- RbNiFeF$_{6}$ (P312, #149): r²SCAN+U hole mass (in the ab plane) 33 m_e